[DFT (r2SCAN)] Zn2SnO4 (P4122), La on Sn's site: nearest-neighbour distance dNN of La (neighbour: O), charge 0 = 2.24 Å, off-centre displacement of the La atom at charge 0 = 0.33 Å, nearest-neighbour distance dNN of La (neighbour: O), charge -1 = 2.26 Å, off-centre displacement of the La atom at charge -1 = 0.28 Å
[DD-RSH-CAM] rhombohedral BaTiO3, La incorporated on the Ba sublattice: nearest-neighbour distance dNN of La (neighbour: O), charge +1 = 2.53 Å, off-centre displacement of the La atom at charge +1 = 0.13 Å, nearest-neighbour distance dNN of La (neighbour: O), charge 0 = 2.51 Å, off-centre displacement of the La atom at charge 0 = 0.18 Å